With DFT (r2SCAN), we obtain for V_O in a Ti3AlC(001)/m-HfO2(001)/Ti3AlC(001) stack (4-fold Hf-coordinated site in m-HfO2, 6.7 Å from the electrode's outermost plane at interface 2, 7.5×10¹³ cm⁻²) (remark: one site in one model) a defect charge state with EF aligned to the electrode Fermi level of 0.00 e, a Bader electrons gained by the electrode from the defect of 0.02 and a minimum Hf-Hf distance across the vacant site of 3.39 angstrom.